First-principles data

scandium telluride (ScTe) [P63/mmc, no. 194], point defect Bi_Sc, 1 in 16 by DFT-LDA -> average DOS within approximately ±0.4 eV of the Fermi level 0.718 states/eV per atom
molybdenum phosphide (MoP2) [Cmc21, no. 36], point defect Cd_Mo, 1 in 12 by HSE -> average DOS within approximately ±0.4 eV of the Fermi level 0.150 states/eV per atom
potassium sodium gallium telluride (KNa2Ga3Te6) [C2/m, no. 12] by HSE (remark: doubtful: it includes the strain energy of another functional's geometry) -> enthalpy of mixing ΔH_mix from the R-3m end members NaGaTe2 and KGaTe2 6.026 meV per atom
rubidium lithium lead oxide (Rb2Li2PbO4) [C2/m, no. 12], (010) surface, 6.9 Å film by HISS -> theoretical minimum direct band gap 2.714 eV
Na2LiCa6N3Te3 [C2/m, no. 12] by PET-OMAD-S+D3(BJ) (machine-learned potential) -> polycrystalline shear modulus in the Voigt-Reuss-Hill approximation 49.34 GPa, E_VRH 115.7 GPa, highest Gamma-point phonon wavenumber of the calculated cell 496.1 cm-1, enthalpy of mixing ΔH_mix from the P4/mmm end members LiCa2NTe and NaCa2NTe 1.327 meV per atom, Poisson's ratio (Hill) 0.172, speed of sound (longitudinal, polycrystalline) 5.588 km/s
scandium silver selenide (ScAgSe2) [P212121, no. 19], (001) surface, 6.5 Å film by HSE -> γ_surf 0.35 J/m2
barium silver antimonide (BaAg2Sb2) [P4/nmm, no. 129] by r2SCAN+SOC -> volume 27.3 Å3/atom
V5GaGe2 [I4/mcm], (101) surface, 8.5 Å film by HSE -> theoretical VBM–CBM gap 0.00 eV
ordered Cd0.25Zn0.75Te [R3m, no. 160], (11-20) surface, 8.7 Å film by HSE -> theoretical minimum direct band gap 2.511 eV
intermetallic La3Pt3Ni [Imm2, no. 44] by GGA-PBEsol -> volume 22.7 Å3/atom
As2O3 [C2, no. 5], point defect Sn_As, 1 in 12 by r2SCAN+D3(BJ) -> lattice parameter a 8.462 Å, b lattice parameter 4.556 Å, c 5.166 Å, average distance from the dopant site to its 3 nearest neighbors 1.999 Å, change in average atomic volume 1.445 %
Ti5Ge3 [P-31m], Sn substituting for Ge, 1 in 18 by HISS -> average DOS within approximately ±0.4 eV of the Fermi level 0.395 states/eV per atom